Simulation summary

Within PET-OMat-S (machine-learned potential), VTaNbC<sub>3</sub> [P-3m1] is found to have a bulk modulus of 290 GPa.

Within GGA-PBEsol, ScAl<sub>2</sub>GaN<sub>4</sub> [Pmm2] is found to have a bulk modulus of 180 GPa.

Within PET-OMat-S+D3(BJ) (machine-learned potential), Bi<sub>2</sub>P<sub>2</sub>Te<sub>4</sub>I<sub>3</sub>Br [Cm] is found to have a bulk modulus of 19 GPa.

In<sub>3</sub>Ga<sub>2</sub>Al<sub>2</sub>Sb<sub>7</sub> [R3m] was studied in PET-OMAD-S+D3(BJ) (machine-learned potential), where its bulk modulus equals 51 GPa.

Within Stillinger-Weber (force field), Hg<sub>5</sub>S<sub>2</sub>Se<sub>2</sub>Te [R3m] is found to have a bulk modulus of 54 GPa.

Within GGA-PBEsol, YZr<sub>3</sub>Co<sub>6</sub>Al<sub>2</sub> [R3m] is found to have a bulk modulus of 160 GPa.

Within r²SCAN, LaCuAl<sub>6</sub> [P4/mmm] is found to have a bulk modulus of 83 GPa.

CaMg<sub>2</sub>Te<sub>3</sub> [Immm] was studied in GGA-PBEsol, where its bulk modulus equals 46 GPa.

AlIn<sub>3</sub>PAsSb<sub>2</sub> [Cm] was studied in GGA-PBEsol, where its bulk modulus equals 52 GPa.

K2Ca2SbAs [P4mm] was studied in GGA-PBEsol, where its bulk modulus equals 21 GPa.

BaSrMg [F-43m] was studied in PET-MAD-S 1.6 (machine-learned potential), where its bulk modulus equals 10 GPa.

Within MACE-MPA-0 (machine-learned potential), Mn<sub>8</sub>N [Fm-3m] is found to have a bulk modulus of 157 GPa.